compound, space group, system, experiment, theory, result
HoInS3, R32, -, -, r²SCAN+rVV10, crystal density 5.33 g/cm^3
Mo1 N2 Ni1, No. 194, -, -, r2SCAN, crystal density 8.05 g/cm^3; crystal binding energy relative to isolated atoms 5.29 eV per atom; density of states at the Fermi energy 0.122 per eV per atom
Li1 Sc1 Sn1, No. 194, non-spin-polarized, -, r2SCAN, crystal density 4.69 g/cm^3; crystal binding energy relative to isolated atoms 3.60 eV per atom; density of states at the Fermi energy 0.28 per eV per atom
Co4 Cu1 Mn4 Sn1, No. 166, -, -, PBE, crystal density 8.36 g/cm^3; crystal binding energy relative to isolated atoms 4.20 eV per atom; density of states at the Fermi energy 0.82 per eV per atom
Mn3 Pd4 Sn1, No. 139, -, -, r2SCAN, crystal density 9.38 g/cm^3; crystal binding energy relative to isolated atoms 4.16 eV per atom; density of states at the Fermi energy 0.475 per eV per atom
Sr3CoPdO5, C2221, -, -, r²SCAN+U, crystal density 5.40 g/cm^3; energy above the lowest-energy combination of other phases 110 meV/atom
ordered Hg0.5Zn0.5O, No. 119, -, -, r2SCAN, crystal density 7.56 g/cm^3; energy above the lowest-energy combination of other phases 123 meV/atom; crystal binding energy relative to isolated atoms 2.80 eV per atom
B2 O5 Zn2, No. 2, -, -, r2SCAN, crystal density 4.45 g/cm^3; energy above the lowest-energy combination of other phases 53 meV/atom; crystal binding energy relative to isolated atoms 5.44 eV per atom
F6 Mg1 V2, No. 1, -, -, r²SCAN+U, crystal density 3.69 g/cm^3; energy above the lowest-energy combination of other phases 33 meV/atom
B1 Ir2 Y1, No. 180, -, -, PBE, crystal density 12.65 g/cm^3; energy above the lowest-energy combination of other phases 85 meV/atom; crystal binding energy relative to isolated atoms 6.96 eV per atom; density of states at the Fermi energy 0.56 per eV per atom
Ba3 Fe2 O7, No. 11, -, -, r²SCAN+U, crystal density 6.02 g/cm^3; energy above the lowest-energy combination of other phases 23 meV/atom
Ac2CuNiO6, Fm-3m, -, -, r2SCAN, crystal density 9.41 g/cm^3; energy above the lowest-energy combination of other phases -7 meV/atom; crystal binding energy relative to isolated atoms 5.65 eV per atom; density of states at the Fermi energy 0.13 per eV per atom
alpha-ZrNI, Pmmn, -, "density 5.31 g/cm³ (FeOCl type, X-ray density, X-ray powder diffraction)", rev-vdW-DF2, crystal density 5.29 g/cm^3; energy above the lowest-energy combination of other phases -116 meV/atom
WNiP, P-62m, -, -, r2SCAN, crystal density 12.45 g/cm^3; energy above the lowest-energy combination of other phases 52 meV/atom; crystal binding energy relative to isolated atoms 5.69 eV per atom; density of states at the Fermi energy 0.80 per eV per atom
Cl5 Cs2 H1 V2, No. 38, -, -, r²SCAN+U+rVV10, crystal density 3.52 g/cm^3
Ac1 Cu1 O2, No. 166, -, -, r²SCAN+rVV10, crystal density 6.84 g/cm^3; crystal binding energy relative to isolated atoms 5.88 eV per atom